Computed values

Calculations on CaZnSe2 [R-3m] with SevenNet-l3i5 (machine-learned potential) yield an atomic volume of 23 Å^3/atom. Calculations on CuV2Te4 [C2/m] with HSE12 yield an atomic volume of 24 Å^3/atom. Calculations on YHfZn4 [P4/mmm] with DFT-PBEsol yield a density of electronic states g(E) within roughly 0.2 eV on either side of the Fermi level of 0.576 states/eV per atom, a VRH shear modulus G of 45.50 GPa, a Young's modulus E in the Hill approximation of 116.8 GPa, a c11 of 117.3 GPa, a c12 of 72.42 GPa and a c13 of 74.82 GPa. With optPBE-vdW, we obtain for ordered Cd0.25Hg0.375Zn0.375S [P3m1] a computed E_g (direct) of 0.216 eV. With mBJ, we obtain for K2HgPbO4 [P2/m] a m_e* of 0.51 m₀. With DFT-PBEsol, we obtain for ordered RbZnP0.5As0.5 [P-6m2] a harmonic mean of the directional hole effective masses of 0.116 m₀, a VRH shear modulus G of 25.43 GPa, a Young's modulus E in the Hill approximation of 62.02 GPa, a c11 of 103.7 GPa and a c12 of 30.59 GPa. Calculations on YTaAs [I4/mmm] (+2.25% biaxial strain in the (001) plane, other dimensions held) with PET-OMAD-S (machine-learned potential) yield a strain energy per atom of 16.52 meV per atom and a mean in-plane stress (negative in compression) of 5.757 GPa. With r2SCAN+rVV10, we obtain for VPd2Al [Fm-3m] (remark: not the ground state) an enthalpy of formation of -0.5 eV per atom. Calculations on Ca3NSb [P63/mmc] with hybrid DFT (HSE06) yield a wavenumber of the lowest-lying optical phonon at the Brillouin zone centre (negative if imaginary) of 55.84 1/cm. Calculations on Zr2RuSi2 [Immm] (+1% uniaxial strain along [001]) with TM yield a computed electronic band gap of 0.0 eV. Calculations on Y3SbTe2 [P-3m1] with optB86b-vdW yield an enthalpy of formation of -1.3 eV per atom. With HSE06+BSE, we obtain for orthorhombic Bi2SiO5 [Cmc21] a BSE refractive index at 589 nm of 2.296. Calculations on AgMgAsS4 [I-4] with AM05 (remark: doubtful) yield a m_e* of 0.29 m₀. Calculations on Pt5In [P-62m] (-1.6% biaxial strain in the (0001) plane) with DFT-PBEsol yield a density of electronic states g(E) within roughly 0.2 eV on either side of the Fermi level of 1.056 states/eV per atom, a strain energy per atom of 8.739 meV per atom and a mean in-plane stress (negative in compression) of -5.668 GPa. With DFT-PBEsol, we obtain for KBSiS4 [I-4] a c33 of 50.52 GPa, a c44 of 3.70 GPa and a Poisson's ratio (Hill) of 0.385. With DFT (r2SCAN), we obtain for SrAg2GaAl [Imm2] a density of electronic states g(E) within roughly 0.2 eV on either side of the Fermi level of 0.362 states/eV per atom, an orientationally averaged unscreened plasma frequency of 5.105 eV and a direction-averaged ρλ of 16.35 10⁻¹⁶ Ω m².